Computed values

crystal & system & theory & remark & quadrupole coupling C_Q of ¹⁷O [MHz] \\
\hline
amorphous InGaZnO$_4$ cooled from the melt at 3 K/ps & O atom (bonded to 1 In, 1 Ga and 2 Zn; 3.78 Å from the defect) at an O vacancy holding one H (charge -1; as H on metal; the missing O was bonded to 1 In, 1 Ga and 2 Zn; nearest metals Ga at 1.7 Å, Zn at 1.9 Å, In at 2.4 Å, Zn at 2.5 Å and Ga at 3.5 Å) & HSE06 on r²SCAN geometries & such values missed their lab check; a learned potential made the glass; it may ionize in a larger cell; metals trap two of the electrons, and in HSE06 such forms are almost never as stable as charge +1 & 2.52 \\